Calculated properties

According to LDA, a free-standing 2D crystal of AgSbBr4 [P2/m, no. 10] (3L) has an ionization potential (IP) of 6.24 eV.
According to PBE+D3(BJ), a (110)-oriented InN surface [F-43m, no. 216] (film 3.6 angstroms in thickness) has an ionization potential (IP) of 5.44 eV.
At the r²SCAN level, a (010)-oriented PbTe surface [P63/mmc, no. 194] (film 15.5 angstroms in thickness) shows an ionization potential (IP) of 4.86 eV. Experimentally, PbTe (Fm-3m) has an ionisation energy of 5 eV (photoemission threshold).
According to PBE, the (010) surface of SiO2 [Cc] (13.2 Å film) has an ionization potential (IP) of 6.53 eV. Measurements on SiO2 (amorphous) find an ionisation energy of 9.4 eV.
According to LDA, a free-standing 2D crystal of ScGaS3 [P3m1, no. 156] (layer count 1) (remark: doubtful) has an ionization potential (IP) of 5.18 eV.
At the r²SCAN+rVV10 level, a (10-10)-oriented Ge3Si surface [P63mc, no. 186] (H-terminated 3.5 Å slab) shows an ionization potential (IP) of 5.09 eV.
According to PBEsol, a free-standing 2D crystal of HfPtS4 has an ionization potential (IP) of 5.98 eV.
According to PBE0@PBE, a (11-20)-oriented Li2CdZnP2 surface [R3m, no. 160] (film 4.2 angstroms in thickness) has an ionization potential (IP) of 5.04 eV.
According to HSE06@PBE, the (11-20) surface of 2H-SiC [P63mc] (7.7 Å film, hydrogen-capped) has an ionization potential (IP) of 5.74 eV.
According to HSE06, a free-standing 2D crystal of MgZnAsCl [P3m1, no. 156] (layer count 1) (remark: doubtful) has an ionization potential (IP) of 3.28 eV.
At the RPBE level, a (11-20)-oriented HgZnSSe surface [P3m1, no. 156] (film 10.1 angstroms in thickness) shows an ionization potential (IP) of 5.57 eV.
According to AM05, a (110)-oriented chalcopyrite AgGaSe2 surface [I-42d, no. 122] (film 8.6 angstroms in thickness) has an ionization potential (IP) of 5.63 eV.
At the rev-vdW-DF2 level, a free-standing 2D crystal of Hf3S2Se2Te2 [C2/m, no. 12] (layer count 1) shows an ionization potential (IP) of 5.06 eV.
At the r²SCAN+D3(BJ) level, a (10-10)-oriented 4H-Ge surface [P63/mmc, no. 194] (H-terminated 3.5 Å slab) shows an ionization potential (IP) of 4.99 eV.
At the HSE06 level, the neutral molybdenum vacancy (VMo) in a sheet of WMoS4 (supercell of 36 atoms) shows an ionization potential (IP) of 6.15 eV.
At the PBE+D3 level, a sheet of Sb4S3Te3 shows an ionization potential (IP) of 5.27 eV.